Simulation summary

Crystal; System; Functional; Remark; Result
HBr adsorbed on dried amorphous SiO2, with strained, exposed Si and 1.4 free OH per nm²; coverage 0.69 per nm², intact; r2SCAN+rVV10; "one small patch, and a learned potential made the glass; the surface is metastable, as it has a lower form"; "shortest Br-H···O hydrogen bond length, from adsorbate H to acceptor O 1.62 Å; largest change in Br-H bond length on adsorption 0.060 Å"
Si(OEt)4 adsorbed on TiN(111), with a full layer of O in the places of the next N, and H on one O in three; not dissociated, surface concentration 0.62E14 cm-2; r2SCAN+rVV10; an idealized termination; "shortest H···O hydrogen-bond distance (surface O-H donor) 1.80 Å; largest change in C-O bond length on adsorption 0.020 Å"
Mn₂(CO)₁₀ on the hydroxylated (0001) face of alpha-phase Al₂O₃ bearing 15.3 bridging OH nm⁻²; not dissociated, surface concentration 0.73E14 cm-2; r2SCAN+rVV10; -; shortest H···O hydrogen-bond distance (surface O-H donor) 2.23 Å
H₂O on F/H-terminated GaN(101̄0) (one F atop every surface Ga, one H atop every surface N); not dissociated, surface concentration 1.01E14 cm-2; r2SCAN+rVV10; -; "length of the shortest N-H···O H-bond, measured from the surface H atom to the acceptor 2.07 Å; largest change in O-H bond length on adsorption 0.007 Å"
SiMe2(NMe2)2 adsorbed on β-Si3N4(0001) with 6.0 OH and 6.0 NH per nm²; not dissociated, surface concentration 0.67E14 cm-2; r2SCAN+rVV10; the surface is metastable, as it has a lower form; "length of the shortest O-H···N H-bond, measured from the surface H atom to the acceptor 1.51 Å; largest change in Si-N bond length on adsorption 0.066 Å; largest change in C-N bond length on adsorption 0.022 Å; largest change in Si-C bond length on adsorption -0.011 Å"
acetic acid adsorbed on hydroxylated anatase TiO2(001), with 4.7 terminal OH per nm²; not dissociated, surface concentration 0.78E14 cm-2; r2SCAN+rVV10; the real surface's reconstruction is left out; "shortest H···acceptor distance in an O-H···O hydrogen bond from the adsorbate 1.60 Å; largest change in O-H bond length on adsorption 0.044 Å; largest change in C-O bond length on adsorption -0.021 Å; largest Δr(C–C) upon adsorption -0.004 Å"
acetic acid adsorbed on AlN(0001), with NH2 on three in four of the top Al atoms and NH3 on the rest; not dissociated, surface concentration 1.00E14 cm-2; r2SCAN+rVV10; "the slab has an unscreened polarization field; at best metastable, as a reacted form is lower in r2SCAN+rVV10"; "shortest O-H···N hydrogen bond length, from adsorbate H to acceptor N 1.69 Å; largest change in O-H bond length on adsorption 0.057 Å; largest change in C-O bond length on adsorption -0.030 Å; largest change in C-H bond length on adsorption 0.005 Å"
SiH₃Cl on Si(100)-(2×1) bearing an OH–H pair on every dimer in the same-side (non-alternating) arrangement along the row; not dissociated, surface concentration 0.85E14 cm-2; r2SCAN+rVV10; -; "length of the shortest O-H···Cl H-bond, measured from the surface H atom to the acceptor 2.31 Å; largest change in Si-Cl bond length on adsorption 0.026 Å; largest change in Si-H bond length on adsorption -0.004 Å"
HCl on 4H-SiC(0001) terminated by one OH group per surface Si atom; not dissociated, surface concentration 1.02E14 cm-2; r2SCAN+rVV10; an idealized termination; "shortest Cl-H···O hydrogen bond length, from adsorbate H to acceptor O 1.73 Å; largest change in Cl-H bond length on adsorption 0.035 Å"
MeOH adsorbed on Ge(100)-(2×1), with one Cl on each dimer atom; not dissociated, surface concentration 0.78E14 cm-2; r2SCAN+rVV10; -; "shortest O-H···Cl hydrogen bond length, from adsorbate H to acceptor Cl 2.55 Å; largest change in C-O bond length on adsorption 0.015 Å; largest change in C-H bond length on adsorption -0.010 Å; largest change in O-H bond length on adsorption 0.005 Å"
BuNH2 adsorbed on amorphous Si2N2O with 1.7 NH2, 3.4 OH and 3.4 NH per nm²; not dissociated, surface concentration 0.85E14 cm-2; r2SCAN+rVV10; "one small patch, and a learned potential made the glass; the surface is metastable, as it has a lower form"; "length of the shortest O-H···N H-bond, measured from the surface H atom to the acceptor 1.44 Å; largest change in C-N bond length on adsorption 0.010 Å"
iPrOH adsorbed on hydroxylated wurtzite ZnO(10-10), with 3.0 terminal OH, 3.0 bridging OH and 3.0 H2O per nm²; coverage 0.75 per nm², intact; r2SCAN+rVV10; -; "shortest H···acceptor distance in an O-H···O hydrogen bond from the adsorbate 1.58 Å; largest change in O-H bond length on adsorption 0.050 Å"